Calculated properties

crystal & space group & functional & log moment slope with log volume & hydrostatic bulk modulus [GPa] \\
\hline
Ca2FeAlPO3 & P4/nmm, no. 129 & r2SCAN & 2.23 & 108 \\